First-principles data

Fe2Ni2Pt (P4/m)
functional: GGA-PBE
density: 11.38 g/cm³
energy above competing phases: 11 meV/atom
cohesive energy: 5.11 eV/atom
states at Fermi level: 0.72 per eV per atom

Ta3Ir13P2 (P4/mmm)
functional: r²SCAN
density: 19.51 g/cm³
energy above competing phases: -1 meV/atom
cohesive energy: 7.51 eV/atom
states at Fermi level: 0.43 per eV per atom

Ta5GeC4 (R3m)
functional: r²SCAN
density: 13.86 g/cm³
energy above competing phases: 40 meV/atom
cohesive energy: 8.02 eV/atom
states at Fermi level: 0.32 per eV per atom

Ti2Cl5 (Cm)
functional: r2SCAN+U+rVV10
volume: 23.4 Å³/atom